HSE06 hybrid DFT predicts that cesium selenide (Pnma) has a calculated E_g (direct) of 2.93 eV and a bandgap calculated with spin–orbit coupling (SOC) of 2.87 eV.
r2SCAN+rVV10 gives Tl2Cd(CO3)2 (R-3m) a calculated E_g (direct) of 3.56 eV and a bandgap calculated with spin–orbit coupling (SOC) of 3.50 eV.
HSE06 hybrid DFT gives ScMnCsS3 (Cmcm) a calculated E_g (direct) of 2.79 eV.
HSE06 hybrid DFT gives Rb2PbO6H6 (R-3) a calculated E_g (direct) of 3.79 eV, a bandgap calculated with spin–orbit coupling (SOC) of 3.79 eV and a calculated smallest direct gap including spin–orbit coupling (SOC) of 3.79 eV.
HSE06 hybrid DFT gives BeOsSi (I4mm) a calculated E_g (direct) of 2.37 eV, a bandgap calculated with spin–orbit coupling (SOC) of 1.17 eV and a calculated smallest direct gap including spin–orbit coupling (SOC) of 2.18 eV.
HSE06 hybrid DFT gives LaMn3Rh4O12 (Im-3) a calculated E_g (direct) of 2.35 eV.
HSE06 hybrid DFT predicts that yttrium orthoaluminate (Imma) has a calculated E_g (direct) of 6.02 eV and a bandgap calculated with spin–orbit coupling (SOC) of 6.02 eV.
r2SCAN+rVV10 predicts that GdCeO2Br2 (P4mm) has a calculated E_g (direct) of 0.54 eV.
r2SCAN+rVV10 predicts that CmSeBr (P21/c) has a calculated E_g (direct) of 2.36 eV.
HSE06 hybrid DFT predicts that VRbFrSe3 (C2/m) has a calculated E_g (direct) of 2.32 eV and a bandgap calculated with spin–orbit coupling (SOC) of 2.27 eV.
HSE06 hybrid DFT gives Ir3YBa4O12 (C2/m) a calculated E_g (direct) of 1.26 eV.
HSE06 hybrid DFT gives Fr4CoO4 (C2/m) a calculated E_g (direct) of 2.52 eV and a bandgap calculated with spin–orbit coupling (SOC) of 2.46 eV.
r2SCAN meta-GGA gives Ga7Li2 (Cm) a calculated E_g (direct) of 0.68 eV.
HSE06 hybrid DFT gives ZrY3S6 (R-3) a calculated E_g (direct) of 0.63 eV.
GW (G0W0 from r2SCAN) gives RuSrTeO6 (P312) a calculated E_g (direct) of 1.41 eV, a Z factor at the valence band edge of 0.68 and a quasiparticle residue at the bottom of the conduction band of 0.70.
r2SCAN+rVV10 predicts that AuKI3 (P21/c) has a calculated E_g (direct) of 0.56 eV and a bandgap calculated with spin–orbit coupling (SOC) of 0.40 eV.
HSE06 hybrid DFT predicts that Sr2OIBr (C2/m) has a calculated E_g (direct) of 4.83 eV, a bandgap calculated with spin–orbit coupling (SOC) of 4.68 eV and a calculated smallest direct gap including spin–orbit coupling (SOC) of 4.68 eV.
HSE06 hybrid DFT gives C12H32Cl2MgN4O6 (P-1) a calculated E_g (direct) of 5.93 eV and a bandgap calculated with spin–orbit coupling (SOC) of 5.90 eV.
r2SCAN meta-GGA predicts that BiTl5F8 (R-3m) has a calculated E_g (direct) of 3.66 eV and a bandgap calculated with spin–orbit coupling (SOC) of 3.29 eV.
HSE06 hybrid DFT predicts that C16H6F4N4 (P21/c) has a calculated E_g (direct) of 3.53 eV and a bandgap calculated with spin–orbit coupling (SOC) of 3.53 eV.
HSE06 hybrid DFT gives Cu2SrKF8 (I-4) a calculated E_g (direct) of 1.86 eV.
HSE06 hybrid DFT gives Bi3InSr3 (Pnma) a calculated E_g (direct) of 0.12 eV and a bandgap calculated with spin–orbit coupling (SOC) of 0.00 eV.
HSE06 hybrid DFT predicts that TlSrVO4 (P212121) has a calculated E_g (direct) of 4.46 eV, a bandgap calculated with spin–orbit coupling (SOC) of 4.20 eV and a calculated smallest direct gap including spin–orbit coupling (SOC) of 4.33 eV.
HSE06 hybrid DFT predicts that C8H4Cu3N7 (C2/c) has a calculated E_g (direct) of 3.10 eV and a bandgap calculated with spin–orbit coupling (SOC) of 3.06 eV.